{"compound": "HfSi₂C₃", "space_group": "P3m1, #156", "method": "DFT (PBEsol)", "V/N [Å^3/atom]": 12.1}
{"compound": "Zn₂CdO₃", "space_group": "I4̄m2, #119", "method": "DFT (PBEsol)", "remark": "doubtful: it includes the strain energy of another functional's geometry", "formation energy per atom [eV atom⁻¹]": -1.28}
{"compound": "Cu₄CsAs₃", "space_group": "P4/mmm, #123", "method": "PET-OMat-S (machine-learned potential)", "formation energy per atom [eV atom⁻¹]": -0.10}
{"compound": "MoSSe", "system": "freestanding sheet, in-plane uniaxial ε = +1.5%, ⊥ shortest lattice translation", "method": "DFT (PBEsol)", "strain energy per atom [meV atom⁻¹]": 2.314, "2D uniaxial stress σ (positive in tension) [N/m]": 1.769}
{"compound": "ordered ZnTe₀.₇₅S₀.₂₅", "space_group": "Cc, #9", "system": "P1 atomic arrangement with 42% mixed pairs", "method": "PET-OMAD-S (machine-learned potential)", "arithmetic mean of the Voigt and Reuss shear moduli [GPa]": 24.56, "E_VRH [GPa]": 63.87, "maximum zone-centre vibrational frequency of the computational cell [cm-1]": 269.7, "E − E(Cm ordering) [meV atom⁻¹]": -3.797, "VRH Poisson's ratio": 0.300, "polycrystalline P-wave velocity [km s⁻¹]": 3.962}
{"compound": "rutile (TiO₂)", "experiment": "band gap 3.0 eV (rutile, bulk)", "method": "DFT-LDA", "calculated electronic band gap [eV]": 1.85}
{"compound": "SeS", "space_group": "P1, #1", "system": "P1 atomic arrangement with 33% mixed pairs", "method": "PBEsol+D3", "energy relative to the C2 ordering with 100% unlike pairs [meV atom⁻¹]": -30.75}
{"compound": "Sn₂BiNaO₆", "space_group": "C2/m, #12", "method": "MACE-MPA-0 (machine-learned potential)", "arithmetic mean of the Voigt and Reuss shear moduli [GPa]": 27.57, "E_VRH [GPa]": 69.40, "VRH Poisson's ratio": 0.259, "polycrystalline P-wave velocity [km s⁻¹]": 3.907, "polycrystalline shear wave velocity [km s⁻¹]": 2.229, "elastic Debye temperature θD [K]": 287.3}